First-principles data

Task: estimate the DFT (LDA) result for Fe2 Si2 U1 in I4/mmm, tetragonal (+2.25% (001) biaxial strain).
Answer: density of states within about 0.2 eV of the Fermi level 0.866 states/eV per atom and largest spin moment on one atom 0.000 μB

Q: What does WC give for PdCd in Pm-3m?
A: The density of states within about 0.2 eV of the Fermi level is 0.409 states/eV per atom.

Task: estimate the AM05 result for Mn2B in I4/mcm (+3% uniaxial strain along [100], other dimensions held).
Answer: density of states within about 0.2 eV of the Fermi level 0.823 states/eV per atom

Q: What does LAK give for Al5 Co4 Mo1 in P4/mmm, tetragonal?
A: The density of states within about 0.2 eV of the Fermi level is 0.469 states/eV per atom.

Task: estimate the vdW-DF2 result for Li1 Mo1 O1 P1 in Pmma, orthorhombic (+1.2% (100) biaxial strain).
Answer: density of states within about 0.2 eV of the Fermi level 0.658 states/eV per atom

Q: What does mBEEF give for Ag1 Al1 Cu1 Ni1 in Pmmm, orthorhombic (+2% (001) biaxial strain)?
A: The density of states within about 0.2 eV of the Fermi level is 0.399 states/eV per atom, the mean Fermi velocity is 6.215 10⁵ m/s and the mean in-plane stress, positive in tension is 3.354 GPa.

Task: estimate the DFT (PBEsol) result for Ge3 Pu1 in Pm-3m, cubic (remark: not the ground state; doubtful).
Answer: density of states within about 0.2 eV of the Fermi level 1.598 states/eV per atom

Q: What does DFT (r2SCAN) give for Lu4AsTe3 in Cmmm (on the lattice of Sc4AsTe3)?
A: The density of states within about 0.2 eV of the Fermi level is 0.337 states/eV per atom.

Q: What does DFT (r2SCAN) give for Cu1 La2 N3 in Immm, orthorhombic?
A: The density of states within about 0.2 eV of the Fermi level is 0.496 states/eV per atom, the spin polarisation near the Fermi level is -50.61 % and the largest spin moment on one atom is 0.140 μB.

Task: estimate the DFT (LDA) result for ThCr2Si2-type BaRh2As2.
Answer: density of states within about 0.2 eV of the Fermi level 0.713 states/eV per atom

Q: What does HISS give for germanium selenide in P63/mmc, hexagonal (+2.4% (10-10) biaxial strain)?
A: The density of states within about 0.2 eV of the Fermi level is 0.035 states/eV per atom, the energy relative to the unstrained cell is 8.651 meV/atom and the mean in-plane stress, positive in tension is 2.531 GPa.

Task: estimate the vdW-DF3-opt2 result for tantalum disulfide in R3m, rhombohedral (6 GPa).
Answer: density of states within about 0.2 eV of the Fermi level 0.745 states/eV per atom and mean Fermi velocity 2.932 10⁵ m/s